Simulation summary

Crystal	Space group	System	Method	Remark	Result
dissociation step *NH₂NH → *NH₂ + *NH on the (100) facet of TiN terminated by both N and Ti	-	-	harmonic transition-state theory on optB88-vdW//rev-vdW-DF2	the same calculation in rev-vdW-DF2 missed its lab check on barriers	log10 kf(200 °C) in s⁻¹ 5.8; log10 kf(300 °C) in s⁻¹ 7.2; log10 kf(400 °C) in s⁻¹ 8.2; lg(k_rev/s⁻¹) at 300 °C, site-normalised, unit coverages -1.9
Ba-substituted perovskite SrTiO₃ (4 Ba on Sr sites per 8 formula units)	-	one quasi-random cell, (001) film at +3% biaxial strain, space group Ama2	GGA-PBEsol	not checked against measurements; for one orientation of the dopants	lowest Γ-point optical phonon frequency (40-atom cell, no LO-TO splitting) 65 cm-1; frequency of the hardest optical Γ mode in the 40-atom cell with no LO-TO correction 790 cm-1
Ir	Fm-3m	A step (close-packed, with a square microfacet) on the (111) surface, unreconstructed, one layer high, from the vicinal (557) surface with terraces 13.3 Å wide	RPBE on rescaled PBEsol geometries	such dipoles came out smaller than the few measured ones	dipole moment per step-edge period μ_step (positive for a work function decrease) 0.129 D
pristine W(110)	-	O atom (bonded to H and C, and to W of the surface; donating an H bond to O) of intact adsorbed acetylacetone (enol), θ = 0.88 nm⁻²	RPBE ΔSCF on r²SCAN+rVV10 geometries	not checked against measurements	core-level O 1s binding-energy shift (relative to O bonded to H and C in gaseous Hacac, after adding the adsorbate-free surface's work function) -1.08 eV
clean TiC(100) surface with an adsorbed W_2 cluster	-	putative global minimum, unreacted with the surface	GGA-PBEsol	the same calculation in r2SCAN+rVV10 missed its lab check	average adatom–adatom binding energy per atom of the cluster, isolated-adatom reference (positive = attractive) 0.22 eV; detachment energy of one atom to an isolated adatom 0.44 eV; energy per metal atom referenced to the bulk phase of the metal 3.02 eV; average binding energy per atom of the supported cluster, free-atom reference (positive = bound) 6.13 eV
amorphous oxide of In and Zn in the atomic ratio 1:1	-	In atom (neighbours O at 2.16, 2.22, 2.22, 2.25, 2.26 and 2.28 Å; nearest metal Zn at 2.89 Å; 4.84 Å from the defect) at an O vacancy (charge +1; the missing O was bonded to 1 In and 2 Zn; nearest metals Zn at 1.7 Å, Zn at 2.0 Å, In at 2.4 Å, In at 3.4 Å and Zn at 3.6 Å)	r²SCAN	a learned potential made the glass; the structure isn't a minimum in HSE06; it may ionize in a larger cell; this form is never the stable one in HSE06	s contribution to the local spin moment in the PAW sphere 0.004 electrons; l = 1 projected spin population in the atom's PAW augmentation sphere 0.001 electrons; d-orbital spin population in the atom's PAW sphere 0.000 electrons
gaseous CdBr2	-	name: cadmium dibromide	CCSD(T)//ωB97X-D3(BJ)	-	IP_vert 10.58 eV
gas-phase dissociative electron attachment e⁻ + SiMeCl3 → SiMeCl2 + Cl⁻	-	-	CCSD(T)//ωB97X-D3(BJ)	not checked against measurements	thermodynamic threshold (T = 0 K) 1.28 eV
the gas-phase ion-pair formation e⁻ + AsCl2 → AsCl⁺ + Cl⁻ + e⁻	-	-	B2GP-PLYP-D3(BJ)//ωB97X-D3(BJ)	not checked against measurements	thermodynamic threshold (T = 0 K) 8.50 eV
magnesium oxide	-	v_Mg-v_Mg pair, most stable geometry for each charge state	r²SCAN	the supercell may bias an open shell's anisotropy; not checked against measurements	minimum dE_f/dε over defect orientations for biaxial tensile strain in the (001) plane, q = -2, EF at the VBM -90 meV/%; upper bound over defect orientations of the formation energy change per unit tensile biaxial strain in the (001) plane, charge -2, Fermi level at VBM -82 meV/%; strain derivative of the defect formation energy for uniaxial stress along [110] (tensile strain positive), charge state -2, EF at the VBM, minimum over defect orientations -87 meV/%; formation energy change per unit tensile strain under [110] uniaxial stress, highest value over orientations, q = -2, EF at the valence band maximum 1 meV/%
HBr-treated amorphous InGaZnO₄ (bare before treatment, 6.0 HBr/nm² adsorbed)	-	removal of one surface atom as GaBr3(g), lateral cell area of 1.16 nm²	RPBE//r²SCAN+rVV10	not checked against measurements; a rebuilt layer, which a real surface needn't reach; an upper bound; one patch of a glass that a learned potential made	minimum removal energy over the sites sampled, any ligands coming from the surface 1.48 eV
Si(111) with every top Si atom bearing a single H	-	etch step (*Si)3SiH + H2O(g) + H2O(g) → (*Si)3Si(OH) + H2(g) + H2O(g) (H2O replacing H, with a second H2O as the proton's relay), lateral cell area of 1.15 nm²	transition-state theory on HSE06-D3(BJ)//r²SCAN+rVV10	r2SCAN+rVV10 missed its lab check on barriers	log10 k (k in s⁻¹) at 25 °C, starting from the adsorbed state -9.0; log10 k (k in s⁻¹) at 250 °C, starting from the adsorbed state -1.0; log10 k (k in s⁻¹) at 600 °C, starting from the adsorbed state 3.2
solid Ru(C11H19Si)2 (C11H19Si has SMILES CC(C)(C)[Si](C)(C)[c-]1cccc1)	-	molecular crystal, space group Pbcn, 4 formula units per primitive cell, hypothetical packing copied from the Fe analogue	rev-vdW-DF2	-	mean Ru–C bond distance 2.179 Å; shortest C···C contact between neighboring molecules 3.04 Å; shortest H···H contact between neighboring molecules 2.10 Å; closest intermolecular C···H contact 2.80 Å
single Rh atom on freestanding 1H-WS₂ monolayer with one S vacancy in the top S layer	-	-	rev-vdW-DF2 on r²SCAN+rVV10 geometries	not checked against measurements	ΔE‡ for downward passage through the sheet, relative to the landing site on the upper face 5.45 eV; through-sheet diffusion barrier from below, starting at the landing site 3.49 eV
Ni(tmeda)Cl2 adsorbed on Ni/Si-terminated NiSi(111)	-	tmeda: tetramethylethylenediamine	r²SCAN+rVV10//rev-vdW-DF2	the same calculation in rev-vdW-DF2 missed its lab check; may be bound too weakly, as this method favours another spin	chemisorption or physisorption energy (negative if bound) -2.18 eV; ΔEf (vs. Ni(s), CH₄(g), NH₃(g), HCl(g), H₂(g)) 2.89 eV
gas-phase ion-pair formation e⁻ + C2F5COF → C2F5⁺ + FCO⁻ (much stretched) + e⁻	-	parent molecule: pentafluoropropionyl fluoride	ωB97M-V//ωB97X-D3(BJ)	not checked against measurements	thermodynamic threshold (T = 0 K) 10.50 eV
cyclo-C(CH₂CH₃)CH₂CHCHCHCH_ads at the Mo(321) surface	-	-	optB88-vdW//rev-vdW-DF2	the same calculation in rev-vdW-DF2 missed its lab check	formation energy with CH₄(g) and H₂(g) as reference states 5.00 eV
gaseous GaH3(AsH3)⁻	-	doublet, in loosely held pieces, anion of: (arsine)trihydridogallium	ωB97X-D3(BJ)	-	minimum internuclear distance r_min(Ga–H) 1.611 Å; Ga–As distance 3.771 Å
isolated neutral F–Hg atom pair	-	lowest-energy state found, with respect to the isolated atoms	scalar-relativistic ωB97M-V	not checked against measurements	interaction potential at an internuclear distance of 0.25 Å 6957.8 eV; interaction potential at an internuclear distance of 0.3 Å 4474.1 eV; interaction potential at an internuclear distance of 0.35 Å 3006.5 eV; interaction potential at an internuclear distance of 0.4 Å 2102.5 eV; interaction potential at an internuclear distance of 0.45 Å 1511.2 eV; interaction potential at an internuclear distance of 0.5 Å 1103.9 eV
gas-phase dissociative ionization e⁻ + Cu(acac)(NH3) → Cu(NH3)⁺ + acac + 2 e⁻	-	acac: acetylacetonato	PBE0-D3(BJ)//ωB97X-D3(BJ)	not checked against measurements	thermodynamic threshold (T = 0 K) 9.77 eV
vapor-phase ligand metathesis of NbCl₅ with SiH₂I₂ giving NbCl₄I and SiH₂ClI	-	-	r²SCAN-D4//ωB97X-D3(BJ)	not checked against measurements	ΔH_rxn at 298 K -4.4 kJ/mol
FeB-type YPt	-	structure optimized with r2SCAN, axes chosen so that a > c > b	r²SCAN + Boltzmann transport with a constant relaxation time	this method missed its lab check on Hall coefficients for a constant mean free path; a component's sign depends on the scattering that is assumed	295 K ordinary Hall coeff. (low field, B along a, − for electrons, + for holes) 1.76 ×10⁻¹⁰ m³/C; ordinary low-field Hall coefficient RH for B ∥ b at 295 K (negative for electrons) -0.049 ×10⁻¹⁰ m³/C; normal Hall coefficient at 295 K in a weak magnetic field parallel to c (negative for n-type conduction) 1.48 ×10⁻¹⁰ m³/C; orientation-averaged normal Hall coefficient at 295 K (low field, negative for n-type conduction) 1.06 ×10⁻¹⁰ m³/C
polar Pca2₁ HfO₂ with cation-site fractions of 6.25% Sc and 6.25% Ta	-	zero stress, single Hf₂₈Sc₂Ta₂O₆₄ SQS, lowest-energy unconstrained switching path found, 32 f.u. reversed	HSE06 on r²SCAN+rVV10 geometries	not checked against measurements	polarization reversal barrier 66.1 meV per formula unit
coincidence interface of Cu(111) with Ta-terminated WC-type TaN(0001)	-	4:3 surface unit cells, twist angle 30°, in-plane strain in TaN of -0.6% and -0.6%	r²SCAN+rVV10	the same calculation in r2SCAN missed its lab check; an idealized interface	interfacial work of adhesion 4.48 J/m^2
SiH2Cl2 adsorbed on bare Si0.5Ge0.5(100), with buckled dimers (p(2×2))	-	coverage 0.82 per nm², intact	r²SCAN+rVV10	one random arrangement of the alloy; at best metastable, as a reacted form is lower in r2SCAN+rVV10	minimum nonbonded Cl(ads)···Si(surf) distance 2.88 Å; largest Δr(Si–Cl) upon adsorption 0.036 Å; largest Δr(Si–H) upon adsorption -0.004 Å
cubic aluminum	Fm3̄m	Cu_Al–F_Al pair (with F off-center), 108-site supercell, pair separation 4.51 Å, lattice-site separation 4.88 Å, 1 common host neighbor, F coordinated by 3 Al	r²SCAN	-	excess relaxation volume of the pair over the two separated defects combined 1.0 Å^3; maximum displacement d_max of the host atoms 0.23 Å; Cu Bader charge -0.87 e; nearest Cu–Al separation 2.68 Å; off-center displacement of Cu 0.13 Å; F Bader charge -1.04 e
polar orthorhombic (Pca21) Hf0.5Zr0.5O2 with Y on 6.25% of the cation sites and compensating vacancies on 1.56% of the O sites	-	(001) film at +3% biaxial strain, one quasi-random Hf15Zr15Y2O63 cell	r²SCAN+rVV10	-	density 7.683 g/cm3; effective polar phonon wavenumber 269 cm-1
CH₂CHCHCCH₂* ⟶ CH₂CCHCCH₂* + H* at the Si-terminated (011) facet of PtSi (lattice constants b < a < c)	-	-	RPBE//rev-vdW-DF2	-	barrier height from the adsorbed reactant to the transition state 1.98 eV; transition-state energy referenced to the vapour-phase reactant -0.02 eV
breakdown of AlH(CH₃)I already adsorbed on Al-terminated θ-CuAl₂(001) into co-products AlHI* and CH₃*	-	-	harmonic transition-state theory on optB88-vdW//rev-vdW-DF2	the same calculation in rev-vdW-DF2 missed its lab check on barriers	log10 kf(200 °C) in s⁻¹ 5.5; log10 kf(300 °C) in s⁻¹ 6.6; log10 kf(400 °C) in s⁻¹ 7.4; lg(k_rev/s⁻¹) at 300 °C, site-normalised, unit coverages 8.7; log10 of the reaction probability per gas-surface collision at 300 °C 0.0
gaseous Mo(cod)(CO)4⁺	-	doublet, cation of: tetracarbonyl(1,5-cyclooctadiene)molybdenum	ωB97X-D3(BJ)	-	minimum Mo–C distance between central atom and ligand 2.064 Å; maximum Mo–C distance (central atom to ligand) 2.395 Å; smallest ∠(C–Mo–C) 87 degrees; largest angle subtended at Mo by two C atoms 172 degrees; smallest C-Mo-cod angle 94 degrees; largest C-Mo-cod angle 133 degrees
SiO₂ on Si₀.₇₅Ge₀.₂₅(001) strained to the silicon lattice	-	Si dangling bond (backed by two Si and one Ge, a centre of the Pb family) near the interface, 0.9 Å into the Si0.75Ge0.25 from interface 1, total charge 0, reaction: Si• + NH3 → Si-NH2 + H	r²SCAN + harmonic transition-state theory	one path at one site in one model; the bonds that change differ from those named; the released atom ends up bonded, not free; may include a change elsewhere in the stack; the products have a lower arrangement; only H's modes are counted; no tunnelling; not checked against measurements	reverse H/D kinetic isotope effect at 125 °C 2.3; reverse H/D kinetic isotope effect at 400 °C 1.8
gaseous Zn(OAc)2	-	name: bis(acetato)zinc	binary-encounter-Bethe (BEB) theory on Hartree-Fock orbitals with an ωB97M-V threshold	not checked against measurements	12 eV total electron ionisation (EI) cross-section 0.337 Å²; 15 eV total electron ionisation (EI) cross-section 1.30 Å²; 20 eV total electron ionisation (EI) cross-section 4.01 Å²; 30 eV total electron ionisation (EI) cross-section 9.05 Å²; 50 eV total electron ionisation (EI) cross-section 14.1 Å²; 70 eV total electron ionisation (EI) cross-section 15.9 Å²